Relaxed structures from a DFT study of the CsCl-type IrAl(110) / 4 atomic planes of bcc Ta(110) / CsCl-type IrAl(110) junction

They can include metastable forms and reference structures, such as a clean host or a free molecule. Learned potentials proposed many of the starting structures, and made any amorphous part.

One of the parted halves (20 Al and 20 Ir atoms), relaxed in r2SCAN with the first 16 atoms held:
40
Lattice="5.8995 0 0 0 8.3432 0 0 0 42" pbc="T T F"
Al 1.475 0 6.5
Al 4.425 0 6.5
Ir 0 2.086 6.5
Ir 2.95 2.086 6.5
Al 1.475 4.172 6.5
Al 4.425 4.172 6.5
Ir 0 6.257 6.5
Ir 2.95 6.257 6.5
Ir 0 0 8.64
Ir 2.95 0 8.64
Al 1.475 2.086 8.64
Al 4.425 2.086 8.64
Ir 0 4.172 8.64
Ir 2.95 4.172 8.64
Al 1.475 6.257 8.64
Al 4.425 6.257 8.64
Ir 0 2.084 10.763
Ir 2.95 2.084 10.763
Al 1.475 4.169 10.775
Al 4.425 4.17 10.775
Ir 0 6.255 10.763
Ir 2.949 6.255 10.763
Al 1.475 8.341 10.775
Al 4.425 8.341 10.775
Al 1.475 2.081 12.944
Al 4.425 2.081 12.946
Ir 0 4.167 12.855
Ir 2.95 4.167 12.855
Al 1.475 6.253 12.946
Al 4.425 6.252 12.944
Ir 0 8.338 12.856
Ir 2.95 8.339 12.856
Ir 0.002 2.08 14.948
Ir 2.948 2.08 14.946
Ir 2.952 6.251 14.947
Ir 5.898 6.251 14.947
Al 1.475 4.167 15.2
Al 4.425 4.163 15.2
Al 1.475 8.335 15.2
Al 4.425 8.338 15.2

One of the parted halves (20 Al, 20 Ir and 24 Ta atoms), relaxed in r2SCAN with the first 16 atoms held:
64
Lattice="5.8995 0 0 0 8.3432 0 0 0 42" pbc="T T F"
Ir 2.453 0.697 32.969
Ir 5.402 0.697 32.969
Al 0.978 2.783 32.969
Al 3.928 2.783 32.969
Ir 2.453 4.869 32.969
Ir 5.402 4.869 32.969
Al 0.978 6.955 32.969
Al 3.928 6.955 32.969
Al 0.978 0.697 35.109
Al 3.928 0.697 35.109
Ir 2.453 2.783 35.109
Ir 5.402 2.783 35.109
Al 0.978 4.869 35.109
Al 3.928 4.869 35.109
Ir 2.453 6.955 35.109
Ir 5.402 6.955 35.109
Ta 2.45 0.693 17.535
Ta 5.416 0.697 17.534
Ta 0.492 3.45 17.529
Ta 3.459 3.455 17.528
Ta 1.47 6.296 17.527
Ta 4.406 6.272 17.528
Ta 2.459 4.87 19.644
Ta 5.407 4.869 19.645
Ta 1.472 2.078 19.683
Ta 4.425 2.078 19.683
Ta 0.496 7.661 19.686
Ta 3.445 7.658 19.684
Ta 0.452 3.504 21.913
Ta 3.4 3.502 21.914
Ta 1.514 6.234 21.912
Ta 4.464 6.233 21.913
Ta 2.46 0.696 22.006
Ta 5.409 0.696 22.005
Ta 1.275 2.146 24.198
Ta 4.225 2.148 24.198
Ta 2.455 4.868 24.155
Ta 5.406 4.869 24.157
Ta 0.684 7.583 24.202
Ta 3.634 7.584 24.201
Ir 2.5 2.799 26.517
Ir 5.45 2.8 26.517
Al 0.979 4.871 26.545
Al 3.928 4.87 26.545
Ir 2.407 6.94 26.519
Ir 5.356 6.941 26.519
Al 0.978 0.699 26.585
Al 3.928 0.699 26.586
Ir 2.453 0.697 28.71
Ir 5.402 0.697 28.71
Al 0.993 2.79 28.664
Al 3.943 2.79 28.663
Ir 2.453 4.869 28.728
Ir 5.403 4.869 28.729
Al 0.963 6.948 28.666
Al 3.912 6.949 28.666
Ir 2.455 2.778 30.829
Ir 5.404 2.778 30.83
Ir 2.451 6.96 30.83
Ir 5.4 6.96 30.83
Al 0.977 0.698 30.854
Al 3.928 0.698 30.853
Al 0.978 4.869 30.851
Al 3.928 4.869 30.851
